{"formula": "(101)-oriented α-cristobalite SiO2 with a single-silanol surface concentration of 4.9 × 10¹⁴ cm⁻²", "case": "C atom (in C8H21HfN2; bonded to 3 H and C; one of 4 alike) of the adsorbed product of the step O-Hf(NEt2)3* → O-HfH(NEt2)2* + EtN=CHMe (earlier: Hf(NEt2)4 binds at O-H and loses NEt2 as HNEt2), θ = 0.61 nm⁻²", "xc": "r2SCAN+rVV10", "remark": "the product may have lower forms", "interatomic distance between bonded C and H atoms [angstrom]": 1.09, "bonded C–C distance [angstrom]": 1.53, "z − z(top heavy atom of the adsorbate-free surface) [angstrom]": 4.9}